[optB88-vdW//r2SCAN+rVV10] a-HfO2 with an OH site density of 6.7 sites/nm², tris(methylcyclopentadienyl)yttrium adsorbed on a full inhibitor layer of butanethiol (bound by BuSH + OH* → C4H9S* + H2O; 3.3 per nm²), less one molecule per cell,, 1.19 nm² cell (remark: not checked against measurements; one patch of a glass that a learned potential made): adsorption energy of the intact molecule, negative when bound = -1.65 eV